According to r2SCAN, CoNi₂As₄ [C2/m, No. 12] has a 3d-projected electron count per Co site in the occupied bands of 8.0, a centroid of the occupied Co 3d PDOS (E_F = 0) of -2.14 eV, a 3d-projected electron count per Ni site in the occupied bands of 8.8, a centroid of the occupied Ni 3d PDOS (E_F = 0) of -2.54 eV, a 4s-projected electron count per As site in the occupied bands of 1.7 and a centroid of the occupied As 4s PDOS (E_F = 0) of -11.43 eV. At the r2SCAN+rVV10 level, C₁₃H₁₁CuN₃O₆ [P1̄, No. 2] shows a 2p-projected electron count per N site in the occupied bands of 3.4, an occupied N 2p band center relative to the valence band maximum of -4.93 eV, a 1s-projected electron count per H site in the occupied bands of 0.6 and an occupied H 1s band center relative to the valence band maximum of -6.39 eV.